Calculated properties

## ThZr2N4 (Cmcm)
r²SCAN results
magnetic moment per atom: 0.00 μB/atom

## Ba2CaMoO6 (#87)
r²SCAN+rVV10 results
electron band mass: 0.97 m_0

## In2S3 (I41/amd), Zn on In's site
the study of a defect (r²SCAN, against HSE06's band edges, with one trapped carrier's self-interaction removed) results
formation energy of the defect with the Fermi level at mid-gap, under growth conditions that favour it: 1.31 eV

## Sb20S3F54 (#1)
r²SCAN+rVV10 results
density ρ: 4.68 g/cm^3
ΔE vs. competing phases: 22 meV/atom
atomisation energy per atom: 3.78 eV per atom

## Ag2Ru2O7 (Fd-3m)
r²SCAN+U results
largest local moment: 1.50 Bohr magnetons
saturation magnetization: 0.36 T
modulus of the electron spin polarization P(E_F): 49 %
lowest energy among non-FM spin configurations, referenced to FM: 12 meV per magnetic atom

## Ge
r²SCAN results
magnetic moment per atom: 0.00 μB/atom

## Mo3Sb5Te2 (I4/mmm)
r²SCAN+rVV10 results
density ρ: 8.65 g/cm^3
ΔE vs. competing phases: -15 meV/atom
atomisation energy per atom: 3.83 eV per atom

## TlCa6La6Ga17O6S36 (#1)
HSE06 results
heat of formation: -1.58 eV per atom

## Na2Mo2O7 (#12)
PBEsol results
atomic volume: 15.6 A^3/atom

## BaMn2Bi2 (#139)
r²SCAN+rVV10 results
magnetic moment per atom: 0.00 μB/atom

## K2MgO2 (#72)
r²SCAN results
elastic shear modulus: 16 GPa
Young's modulus E: 44 GPa

## Ta2O5 (P6/mmm), (11-21) surface
r²SCAN results
E_surf: 0.63 J m⁻²

## Li2ZnGaAlS5 (#5), P at the S position (PS)
r²SCAN+rVV10, against HSE06's band edges results
acceptor energy level E_A measured from the top of the valence band: 1.10 eV
ionisation energy of the defect's deepest level with respect to the closer band edge: 1.10 eV
acceptor-related emission peak energy: 2.66 eV
defect capture barrier E_b (classical): 4.64 eV

## Zr5Sn3O (0001) (#193)
r²SCAN results
E_surf: 1.40 J m⁻²

## SrMgTe2 (#62)
r²SCAN+rVV10 results
bulk elastic modulus: 36 GPa

## Lu3Pd4 (R-3), (11-20) surface
r²SCAN+rVV10 results
E_surf: 1.65 J m⁻²

## CoScO3 (#73)
r²SCAN results
elastic shear modulus: 71 GPa
Young's modulus E: 188 GPa

## Ta4Ge2C3 (0001) (#164)
r²SCAN results
vacuum work function: 5.51 eV

## KBa6CaBi3Te3 (R3), (21-31) surface
r²SCAN+rVV10 results
remark: may be polar
E_surf: 0.60 J m⁻²

## Bi2MgO4 (#14)
r²SCAN+rVV10 results
density ρ: 7.82 g/cm^3
ΔE vs. competing phases: 18 meV/atom
atomisation energy per atom: 4.42 eV per atom

## LaLuO3 (#62)
r²SCAN+U ΔSCF, scaled to measurement results
first 4f-to-5d absorption energy E_abs of Ce(III): 3.84 eV
photon energy of Ce(III) 5d-4f luminescence: 3.35 eV

## CsCdAl3Sn2Ge6Te4 (#166)
r²SCAN+rVV10 results
atomic volume: 32.0 A^3/atom

## Cd2ZnBeS4 (#7)
HSE06 results
computed E_g^dir: 3.14 eV
computed band gap in the presence of spin-orbit coupling: 3.12 eV

## TiMnSi (P-62m)
r²SCAN results
bulk elastic modulus: 124 GPa